Calculated properties

Formula; Case; Functional; Remark; Y 3d5/2 BE shift from the substrate signal [eV]
fluorinated bixbyite Y2O3(111) at a bridging F coverage of 3.1 nm⁻²; "surface Y atom (bonded to 5 O, and to 2 O of the adsorbate; 1.4 Å below the adsorbate-free surface's top heavy atom) beside reacted hexafluoroacetylacetone (enol) (split into C5HF6O2 (on Y) and H (on O)), θ = 0.52 nm⁻²"; PBEsol ΔSCF on r²SCAN+rVV10 geometries; "its lab check passed, but had no case like this; other products may be lower; less sure for a transition metal in a compound"; 0.50